First-principles data

At the HSE06 on r2SCAN geometries level, an O atom (bonded to 3 In and 1 Ga; 2.86 Å from the defect) at an O vacancy holding two H (charge 0; as two H on metals; the missing O was bonded to 2 In and 1 Ga; nearest metals Ga at 1.8 Å, In at 2.3 Å, Zn at 2.8 Å, In at 2.9 Å and Zn at 3.5 Å) in amorphous InGaZnO4 cooled from the melt at 270 K/ps (remark: such values missed their lab check; a learned potential made the glass; includes a lasting rearrangement of the glass) shows a C_Q(¹⁷O) of -1.90 MHz.